Task: estimate the r2SCAN on a learned potential's geometries result for one hydrogen atom introduced into the amorphous Ru$_{72}$B$_{28}$ structure (results from individual cells averaged) (remark: a learned potential made the glass).
Answer: mean hop length along the easiest endless path 1.4 Å